First-principles data

a single Al adatom on Al(111) with Bi in a quarter of its top layer was studied in GGA-PBEsol (remark: not checked against measurements; the adatom is metastable, as it's lower once it enters or rearranges the surface; it may sink or react before it hops; the added element's arrangement is assumed), where its exchange-mechanism migration barrier of the adatom at the surface equals 0.396 eV.